Computed values

* Ce-Pd-Pb compound Ce2Pd2Pb [No. 127], (100) surface plane, d_slab = 7.8 Å: r2SCAN+SOC workfunction 2.79 eV
* barium nickel silicide BaNi2Si [No. 59], (100) surface plane, d_slab = 4.0 Å: DFT-PBEsol workfunction 2.96 eV